Simulation summary

| Compound | Space group | Case | Method | Density of states within about 0.4 eV of the Fermi energy [states/eV per atom] |
|---|---|---|---|---|
| MgNiSi | P4/nmm, #129 | copper substituting for nickel (Cu_Ni), substitution level 1/8 | HSEsol | 0.358 |